Calculated properties

crystal  symmetry  system  functional  remark  result  experimental value
(010) Hg<sub>6</sub>SeTe<sub>5</sub> surface  Cm, No. 8  13.7 Å film  LDA  doubtful: it includes the strain energy of another functional's geometry  γ<sub>surf</sub> 0.27 J/m2  -
ordered NaBr<sub>0.5</sub>Cl<sub>0.5</sub>  P4/mmm, No. 123  -  PBEsol+D3(BJ)  -  Debye temperature Θ<sub>D</sub> from the average sound velocity 279.0 K  -
CaMgGe<sub>2</sub>Si<sub>2</sub>  R3m, No. 160  -  r2SCAN  doubtful: it includes the strain energy of another functional's geometry  E<sub>f</sub> -0.21 eV/atom  -
(11-20) BaSrCuO<sub>2</sub>Br surface  R3m, No. 160  8.2 Å film  PBEsol+D3(BJ)  -  conduction band minimum below the vacuum level 1.46 eV  -
Al2O3  R3m  -  PBEsol  -  E<sub>f</sub> -2.99 eV/atom  Al2O3 (corundum, R-3c): formation enthalpy -1675.7 kJ/mol (single crystal, 298.15 K, combustion calorimetry)
(10-10) CoCu surface  P-3m1, No. 164  8.6 Å film  PBEsol  -  WF 4.86 eV  -
MnNi<sub>2</sub>Pd<sub>3</sub>Ge<sub>3</sub>  Amm2, No. 38  -  SevenNet-0 (machine-learned potential)  -  E<sub>f</sub> -0.33 eV/atom  -
Ga<sub>3</sub>N<sub>2</sub>As  I-4m2, No. 119  -  PBE  -  unit cell dimension a 3.510 angstrom; lattice parameter c 14.76 angstrom; calculated density 5.700 g/cm³; mean NN distance 2.095 angstrom; shortest interatomic distance d<sub>min</sub> 2.030 angstrom  -
t-SnBaF4  -  2D form, 2-layer  PBE+D3(BJ)  -  conduction band minimum below the vacuum level 2.16 eV  -
(010) CdHgZnTe<sub>3</sub> surface  Cm, No. 8  9.2 Å film  MACE-MPA-0 (machine-learned potential)  -  γ<sub>surf</sub> 0.13 J/m2  -
(010) VCoCu surface  Imm2, No. 44  7.0 Å film  PBEsol  -  electronic density of states at the Fermi level N(E<sub>F</sub>) 1.342 states/eV per atom  -
CaIn<sub>2</sub>Si<sub>2</sub>  P4mm, No. 99  -  LDA  doubtful  near-Fermi-level density of states (DOS, window half-width ≈ 0.4 eV) 0.186 states/eV per atom  -